{"compound": "β-gallia", "space_group": "No. 12", "system": "Li_{Ga}-N_{O} pair, charge +2, spin 1/2, on the Ga site with 4 O at a mean 1.84 Å and the O site with 3 Ga at a mean 1.87 Å, about C1 symmetry, nucleus: Li with 4 O at 1.73 to 2.12 Å, 1 N at 2.15 Å and 1 Ga at 2.42 Å, part of the defect, 2.15 Å from the atom with the most spin", "method": "HSE06", "PAW-sphere p spin population of the atom [electrons]": 0.001}
{"compound": "monoclinic hafnium dioxide", "space_group": "No. 14", "system": "Lu_{Hf}-Zr_{Hf} pair, charge +1, spin 1, about C1 symmetry, nucleus: O with 3 Hf at 2.04 to 2.17 Å, 2.61 Å from the atom with the most spin", "method": "HSE06", "PAW-sphere p spin population of the atom [electrons]": 0.096}